At the SevenNet-l3i5 (machine-learned potential) level, HfNbO₄ [P2₁/m] (remark: doubtful: it relaxed to a cell whose proportions differ from the given one's by over 8%; without LO-TO splitting) shows a highest-frequency Γ mode without LO–TO splitting of 648 cm⁻¹. At the DFT-PBE level, Ag₃Cu₃Sn₂ [Pm] (under uniaxial strain of +2% in the [100] direction) shows a maximum first-shell bond length around silver of 3.320 Å and an average lateral strain of -0.842 %.